grain-boundary diffusion of H along the (112̄1)[11̄00] symmetric tilt boundary of hcp Ru by RPBE (remark: the same calculation in r2SCAN missed its lab check) => energy of substitutional H above the most favourable H configuration there 1.40 eV, interstitial hydrogen energy relative to the most stable hydrogen state there 0.00 eV